a parallel bilayer of CdI2-type ZnCl2 on HfS2 with its upper layer shifted 1/6 of the cell's long diagonal from AbC CaB stacking, sites lettered from the bottom, anions in capitals, strained to a common lattice, AbC AbC is at 1/3 | r²SCAN+rVV10 (remark: not checked against measurements) | ΔE_stack vs. AbC AbC: 37.11 meV per unit cell | vdW gap d_vdW (atomic plane to atomic plane): 3.403 angstrom | electrostatic potential step Δφ across the slab (vacuum above minus below): 85.5 mV